Co1 Fe2 Ni1 (space group P3m1) by MACE-MPA-0 (machine-learned potential) → lowest optical phonon at the zone centre (negative if imaginary) 67.81 cm⁻¹
Ga3AlP4 (space group P3m1), on the lattice of Ga3AlAs4 by GGA-PBEsol → calculated smallest direct gap 0.968 eV
O6 Sn1 Sr2 Ti1 (space group P4/mmm), P4mm starting geometry by GGA-PBEsol → formation energy -2.77 eV/atom
N5 Nb1 Ti2 Zr2 (space group C2/m), biaxial ε∥ = -2%, (001) plane by GGA-PBEsol → density of states within about 0.2 eV of the Fermi level 0.374 states/eV per atom, energy relative to the unstrained cell 15.40 meV/atom, mean in-plane stress, positive in tension -11.84 GPa
LiPt2Sn (space group P63/mmc), +0.75% biaxial strain in the (0001) plane by LDA (remark: doubtful) → density of states within about 0.2 eV of the Fermi level 0.395 states/eV per atom
Ba1 Cu1 O4 Ti1 (space group I4mm) by GGA-PBEsol → lattice constant a 3.714 Å, lattice constant c 12.67 Å, density 5.943 g/cm³, mean distance to the nearest neighbour 2.036 Å, shortest distance from Ti to its first shell of neighbours 2.025 Å, longest distance from Ti to its first shell of neighbours 2.025 Å
cubic potassium hexafluorosilicate, +0.8% axial strain in the [001] direction by GGA-PBE → static dielectric constant 6.1
ordered LaSe0.75S0.25 (space group Pm-3m) by GGA-PBE (remark: without LO-TO splitting) → highest zone-center phonon frequency 203 cm-1
Ge2 Pd1 Pt5 Si1 (space group Pm) by MACE-MPA-0 (machine-learned potential) (remark: without LO-TO splitting) → highest zone-center phonon frequency 350 cm-1
CdCoF4 (space group Cmmm) by PBEsol+U → largest spin moment on one atom 2.836 μB
α-tungsten trioxide (space group P4/nmm), +1.5% axial strain in the [001] direction by HSE06@PBE → calculated smallest direct gap 2.214 eV; vs measured: unstrained WO3 (P21/c): smallest direct gap = 3.5 eV (direct optical gap, photoelectrochemical)
Cl1 Te1 Y1 (space group P6_3mc) by r²SCAN+rVV10 → volume 31.0 Å³/atom
Eu2 Ge2 Rh1 Ru1 (space group Pmc2_1) by PBE+U → net magnetic moment 2.38 μB/atom
N2 Sc1 Y1 (space group P3m1), +3% axial strain along [0001] at fixed cross-section by PET-MAD-S 1.6 (machine-learned potential) → energy relative to the unstrained cell 12.88 meV/atom, uniaxial stress, positive in tension 10.42 GPa
Br1 Ge2 N1, 2D slab by GGA-PBE → mean in-plane Young's modulus of the sheet 53.80 N/m
Mg1 O4 Si1 Zn1 (space group Imma), biaxial ε∥ = +1.6%, (001) plane by GGA-PBEsol → energy relative to the unstrained cell 2.937 meV/atom, mean in-plane stress, positive in tension 3.123 GPa
Ir1 Pd1 Si4 Ti2 (space group Pm), +1.5% axial strain in the [010] direction by r²SCAN → volume 14.5 Å³/atom
S2 Se2 V1 W1 (space group P-6m2), +2% axial strain along [1-100] at fixed cross-section by PBE+D3(BJ) → net magnetic moment 0.12 μB/atom
Cu3Au-type PaIr3, biaxial ε∥ = +2.4%, (001) plane by r²SCAN+SOC → density of states within about 0.2 eV of the Fermi level 0.457 states/eV per atom, mean Fermi velocity 5.958 10⁵ m/s, energy relative to the unstrained cell 25.83 meV/atom, mean in-plane stress, positive in tension 9.847 GPa
I6 Na2 Pd1 (space group I4/mmm) by r²SCAN → volume 37.1 Å³/atom
ordered WS0.5Se1.5 (space group P3m1), biaxial ε∥ = +1.5%, (0001) plane by PBE+D3(BJ) → strain normal to the (0001) plane -0.543 %
titanium trichloride, 2D slab, constrained to the AlCl3 lattice by LDA → net magnetic moment 0.25 μB/atom
Pt1 S2 Te2 W1 (space group P3m1) by rev-vdW-DF2 → volume 22.0 Å³/atom
germanium diselenide (space group P6_222) by PET-OMat-S (machine-learned potential) → volume 36.0 Å³/atom